When RbOsP2O8 (C2/m) is calculated with r2SCAN, the magnetization M is 0.0 μB per atom.
We ran r²SCAN+rVV10 on NbSnO4 (Cmmm) and found that its magnetization M is 0.0 μB per atom.
We ran r2SCAN on SrLi2SiO4 (Ama2) and found that its magnetization M is 0.0 μB per atom.
When cubic perovskite TaRbO3 is calculated with HSEsol, the magnetization M is 0.0 μB per atom.
When LaPI (C2/m) is calculated with vdW-DF3-opt2, the magnetization M is 0.0 μB per atom.
We ran r²SCANh on UZnO4 (P2_1/c) and found that its magnetization M is 0.0 μB per atom.
We ran r²SCAN+rVV10 on Mg3Te2Se (Cmc21) and found that its magnetization M is 0.0 μB per atom.
We ran r2SCAN on MgCu2SiO4 (Pmn2_1) and found that its magnetization M is 0.0 μB per atom.
We ran r²SCAN+rVV10 on CuCsF4 (Cmc2_1) and found that its magnetization M is 0.0 μB per atom.
We ran r²SCAN+rVV10 on TaS3 (C2/m) and found that its magnetization M is 0.0 μB per atom.
We ran r2SCAN on Zr2GeO6 (P321) and found that its magnetization M is 0.0 μB per atom.
When TaNbV16N18 (P-6m2) is calculated with r2SCAN, the magnetization M is 0.0 μB per atom.
We ran r2SCAN on La2MgO4 (Cmce) and found that its magnetization M is 0.0 μB per atom.
We ran r2SCAN on Ba2IrPtSi2 (Cmc21) and found that its magnetization M is 0.0 μB per atom.
When Al9Ir2La (P6/mmm) is calculated with r2SCAN, the magnetization M is 0.0 μB per atom.
When Sc2FeCo5B2 (P4/mbm) is calculated with r2SCAN, the magnetization M is 0.5 μB per atom.